Task: estimate the TM result for Ag3In(001) (Pmmn, No. 59) (15.3 Å thick) (remark: doubtful: it includes the strain energy of another functional's geometry).
Answer: γ_surf 0.99 J/m²

Task: estimate the WC result for Ti2WCu(110) (P4/mmm, No. 123) (8.9 Å thick) (remark: doubtful: it includes the strain energy of another functional's geometry).
Answer: γ_surf 2.34 J/m²

Task: estimate the DFT-PBEsol result for BaNbRhO6(11-20) (P312, No. 149) (7.9 Å thick).
Answer: γ_surf 0.54 J/m²

Task: estimate the DFT-PBEsol result for SrCaGe(100) (P4/nmm, No. 129) (22.0 Å thick).
Answer: γ_surf 0.68 J/m²

Task: estimate the DFT-HSE06 result for BaZn2(110) (Imma, No. 74) (4.2 Å thick) (remark: doubtful: it includes the strain energy of another functional's geometry).
Answer: γ_surf 0.48 J/m²

Q: What does SOGGA give for the (10-10) surface of BaCaF2 (R-3m) (7.5 Å film) (remark: doubtful: it includes the strain energy of another functional's geometry)?
A: The γ_surf is 0.51 J/m².

Task: estimate the DFT-HSE06 result for the (100) surface of BaCo2Ga5 (Immm) (6.1 Å film) (remark: doubtful: it includes the strain energy of another functional's geometry).
Answer: γ_surf 1.06 J/m²

Task: estimate the DFT-HSE06 result for MgLa2O4(110) (Cmce, No. 64) (12.5 Å thick).
Answer: γ_surf 1.28 J/m²

Q: What does DFT-HSE06 give for Sc2HfNiCu2Al3(010) (Amm2, No. 38) (12.0 Å thick) (remark: doubtful: it includes the strain energy of another functional's geometry)?
A: The γ_surf is 1.81 J/m².

Q: What does BEEF-vdW give for YbNiAl(10-10) (P-62m, No. 189) (22.8 Å thick) (remark: doubtful: it includes the strain energy of another functional's geometry)?
A: The γ_surf is 1.13 J/m².

Q: What does PET-OMat-S (machine-learned potential) give for PdTl2(101) (I4/mcm, No. 140) (8.7 Å thick)?
A: The γ_surf is 0.38 J/m².

Task: estimate the DFT-PBEsol result for Zr3N2(11-20) (R3m, No. 160) (8.0 Å thick).
Answer: γ_surf 2.34 J/m²

Q: What does DFT-HSE06 give for CoPt(110) (P4/nmm, No. 129) (7.6 Å thick) (remark: doubtful: it includes the strain energy of another functional's geometry)?
A: The γ_surf is 1.43 J/m².

Task: estimate the DFT-PBEsol result for Pd4Cu(110) (I4/mmm, No. 139) (5.8 Å thick).
Answer: γ_surf 1.93 J/m²

Task: estimate the SevenNet-l3i5 (machine-learned potential) result for CsNa2H3(010) (Immm, No. 71) (9.5 Å thick).
Answer: γ_surf 0.20 J/m²

Q: What does HISS give for the (11-20) surface of Pt3Cu4 (R3m) (5.3 Å film) (remark: doubtful: it includes the strain energy of another functional's geometry)?
A: The γ_surf is 1.97 J/m².

Q: What does optPBE-vdW give for Mg6Pd5Sn(010) (Immm, No. 71) (10.0 Å thick) (remark: doubtful: it includes the strain energy of another functional's geometry)?
A: The γ_surf is 1.09 J/m².

Q: What does DFT-PBEsol give for HfCu4Zn4(100) (I4/mmm, No. 139) (8.4 Å thick)?
A: The γ_surf is 1.63 J/m².

Task: estimate the EAM (force field) result for Co3Ag(11-20) (P-6m2, No. 187) (6.4 Å thick).
Answer: γ_surf 1.62 J/m²

Task: estimate the DFT-r2SCAN result for Ba2Zn2Al(010) (C2/m, No. 12) (7.4 Å thick).
Answer: γ_surf 0.50 J/m²

Task: estimate the DFT-r2SCAN result for the (100) surface of Y2Sc2CSb2 (I4/mmm) (4.4 Å film).
Answer: γ_surf 1.15 J/m²

Task: estimate the DFT-PBEsol result for ScPd2Ga(10-10) (P63/mmc, No. 194) (11.1 Å thick).
Answer: γ_surf 1.85 J/m²

Q: What does DFT-PBEsol give for LaYBi(001) (I4/mmm, No. 139) (8.9 Å thick)?
A: The γ_surf is 0.83 J/m².

Task: estimate the BEEF-vdW result for SrNbO3(11-20) (R-3c, No. 167) (11.4 Å thick) (remark: doubtful: it includes the strain energy of another functional's geometry).
Answer: γ_surf 1.28 J/m²

Q: What does DFT-PBEsol give for Ti4NbRu5(110) (P4/mmm, No. 123) (6.5 Å thick)?
A: The γ_surf is 2.75 J/m².

Q: What does DFT (LDA) give for CdZn2SSe2(100) (I-4m2, No. 119) (4.0 Å thick) (remark: doubtful: it includes the strain energy of another functional's geometry)?
A: The γ_surf is 0.52 J/m².

Q: What does DFT (LDA) give for CaCu2Al2(100) (P4/nmm, No. 129) (6.2 Å thick) (remark: doubtful: it includes the strain energy of another functional's geometry)?
A: The γ_surf is 1.29 J/m².

Q: What does DFT-HSE06 give for SrScIn(100) (P4/nmm, No. 129) (4.9 Å thick) (remark: doubtful: it includes the strain energy of another functional's geometry)?
A: The γ_surf is 0.83 J/m².

Task: estimate the DFT-PBEsol result for Sc2Zr3Zn2(11-20) (R3m, No. 160) (7.2 Å thick).
Answer: γ_surf 1.60 J/m²

Task: estimate the DFT-PBEsol result for LaY4P5(010) (Immm, No. 71) (11.4 Å thick).
Answer: γ_surf 0.78 J/m²

Q: What does PET-MAD-S 1.6 (machine-learned potential) give for the (11-20) surface of Cd4ZnS4Se (R3m) (6.1 Å film)?
A: The γ_surf is 0.49 J/m².

Q: What does DFT-PBEsol give for Sr3Al2Sn4(010) (C2/m, No. 12) (6.8 Å thick)?
A: The γ_surf is 0.73 J/m².